Computed values

InCu7O4 in P2/m / MACE-MPA-0 (machine-learned potential) / shear modulus (Hill average): 9.81 GPa / Young's modulus (Hill average): 28.06 GPa / Poisson's ratio (Hill average): 0.430 / longitudinal speed of sound in a polycrystal: 3.631 km/s / transverse speed of sound in a polycrystal: 1.273 km/s / elastic Debye temperature: 177.7 K